r2SCAN meta-GGA predicts that Al on Mo's site in Mo [Im-3m] (remark: the same calculation in PBEsol missed its lab check) has a relaxation volume ΔV_rel of -1.4 Å3, a biaxial strain coefficient of the formation energy, (110) plane, tensile strain positive of 27 meV/% and a ∂E_form/∂ε for [100] uniaxial loading with free lateral relaxation, tensile strain positive of 12 meV/%. scalar-relativistic r2SCAN predicts that an isolated pair of neutral Cl and Ga atoms (lowest electronic state found, the interaction energy over the bare nuclei's repulsion) (remark: not checked against measurements) has a screening function at r = 0.5 Å of 0.0678, a screening function at r = 0.6 Å of 0.0444, a screening function at r = 0.7 Å of 0.0291, a screening function at r = 0.8 Å of 0.0200, a screening function at r = 0.9 Å of 0.0142 and a screening function at r = 1 Å of 0.0102. HSE06 hybrid DFT predicts that polar orthorhombic (Pca21) Hf0.5Zr0.5O2 with Lu on 12.5% of the cation sites and compensating vacancies on 3.12% of the O sites (stress-free, one quasi-random Hf14Zr14Lu4O62 cell) has an average clamped static dielectric constant of 24.0, a static dielectric tensor component ε11 at fixed strain, with 1 along the long axis a of 19.9, a clamped static relative permittivity along b of 23.7 and an εc at fixed strain (static, polar axis) of 28.4. ωB97M-V/SMD//B3LYP-D4 gives the aqueous cleavage of the Ge-Ge bond of Ge(GeH3)(OH)2-GeH3 (a cluster model of germanium) by HF with acetic acid (3 further explicit waters, etchant at 1 mol/L, its parts already together, associative path) (remark: this method missed its lab check; ωB97M-V's barriers for Ge and SiGe are far above those from measured etch rates) a gas-phase ΔEel part of the activation Gibbs energy at 25 °C of 102.7 kJ/mol, a solvation part of ΔG_act (continuum model, T = 25 °C) of -28.9 kJ/mol, a zero-point vibrational energy (ZPVE) contribution to the Gibbs energy of activation at 25 °C of -0.2 kJ/mol, a thermal enthalpy correction to ΔG‡ (excluding ZPE) at 25 °C of 2.1 kJ/mol and a −TΔS‡ at 25 °C of 51.2 kJ/mol.